{"formula": "polar o-ZrO2 with 6.25% of the cations replaced by Ge", "case": "(001) film, equibiaxial strain 0%, one SQS realization, cell contents Zr30Ge2O64", "xc": "r2SCAN+rVV10", "mean Born effective charge of Ge [e]": 4.46, "mean Born effective charge of Zr [e]": 5.36, "mean Born effective charge of O [e]": -2.65}
{"formula": "polar o-Hf0.25Zr0.75O2 with 6.25% of the cations replaced by Ge", "case": "no applied stress, one SQS realization with cell contents Zr23Hf7Ge2O64", "xc": "r2SCAN+rVV10", "mean Born effective charge of Ge [e]": 4.45, "mean Born effective charge of Zr [e]": 5.34, "mean Born effective charge of Hf [e]": 5.26, "mean Born effective charge of O [e]": -2.63}